When BiAlHg2O6 (R3, rhombohedral) is calculated with r2SCAN, the E_form is -1.23 eV atom⁻¹.
We ran PET-OMat-S+D3(BJ) (machine-learned potential) on Cs2S (Fm-3m, cubic) and found that its E_form is -1.13 eV atom⁻¹. Experiment gives Cs2S (Pnma) a formation enthalpy of -339 kJ/mol (298 K).
When Al2Co3RhNi2 (Fmmm) is calculated with PET-OMat-S (machine-learned potential), the E_form is -0.29 eV atom⁻¹.
When Hg6SSe5 (P3m1) is calculated with PET-OMat-S (machine-learned potential), the E_form is -0.18 eV atom⁻¹.
When Mg2Pb4S5Se (Pmm2) is calculated with PBEsol, the E_form is -0.80 eV atom⁻¹.
We ran r2SCAN on Ca4TaNbP6 (C2) and found that its E_form is -1.00 eV atom⁻¹.
When AlMn2Sc2 (Immm, orthorhombic) is calculated with PBEsol, the E_form is -0.11 eV atom⁻¹.
We ran r2SCAN+rVV10+SOC on AlRh2Mo (P4/mmm, tetragonal) and found that its E_form is -0.64 eV atom⁻¹.
When MgS (P42/mnm, tetragonal) is calculated with MACE-MPA-0 (machine-learned potential), the E_form is -1.41 eV atom⁻¹. As measured, MgS (Fm-3m) has a formation enthalpy of -346 kJ/mol (298.15 K).
When Li3RhO4 (Cmmm) is calculated with OFR2 (remark: not the ground state), the E_form is -1.54 eV atom⁻¹.
We ran PBEsol on Al2InScN4 (R-3m, rhombohedral) and found that its E_form is -1.08 eV atom⁻¹.
We ran TM on PuCs2Br5Cl (Cm, monoclinic) (remark: doubtful: it includes the strain energy of another functional's geometry) and found that its E_form is -1.94 eV atom⁻¹.
When Pt6MoZn (P4/mmm, tetragonal) is calculated with SOGGA, the E_form is -0.35 eV atom⁻¹.
When Pt4ScY3 (P4/mmm, tetragonal) is calculated with PET-OMat-S (machine-learned potential), the E_form is -1.20 eV atom⁻¹.
When CuIn4AlS8 (P-42m) is calculated with PBEsol+D3(BJ) (remark: doubtful: it includes the strain energy of another functional's geometry), the E_form is -0.68 eV atom⁻¹.
When GaAuZr (F-43m, cubic) is calculated with PET-OMAD-S (machine-learned potential), the E_form is -0.59 eV atom⁻¹.